Computed values

- Ga4Nb2Ca (I4/mmm): r2SCAN meta-GGA CIELAB lightness L* 74, CIELAB red-green coordinate a* -2, colour coordinate b* 3, C* 4
- Ba3Mg9Ag2 (Immm): r2SCAN meta-GGA CIELAB lightness L* 85, CIELAB red-green coordinate a* 3, colour coordinate b* 3, C* 4